First-principles data

* Mo3Sc [Fm-3m]: r²SCAN B0 192 GPa
* Ni3Cs2Se4 [Ibam]: r²SCAN B0 30 GPa
* Ir3Si5 [P21/c]: r²SCAN B0 203 GPa
* Ir3ScB [Pm-3m]: r²SCAN B0 257 GPa
* AuPtCo2Ta3 [Cmmm]: r²SCAN B0 219 GPa
* ZrCuO3 [P2_1/c]: r2SCAN+U+rVV10 B0 186 GPa
* NaHf2Al7Si [P4/nmm]: r²SCAN B0 82 GPa
* Ti3Rh2Au2 [I4/mmm]: r²SCAN B0 166 GPa
* Zr20Sb12N3I [P-31m]: r²SCAN B0 111 GPa
* Sc4Ge2C [I4/mmm]: PBEsol B0 97 GPa
* Be4Zn3O7 [P6_3]: r²SCAN B0 184 GPa
* InCu2S3 [Cc]: r²SCAN B0 78 GPa
* GaIn2O4 [Fd-3m]: r²SCAN B0 159 GPa
* ordered SnSe0.5S1.5 [R-3m]: r2SCAN+rVV10 B0 46 GPa
* Sn2Hf3B3 [P-6m2]: r²SCAN B0 149 GPa
* SrO2 [C2/c]: r²SCAN B0 77 GPa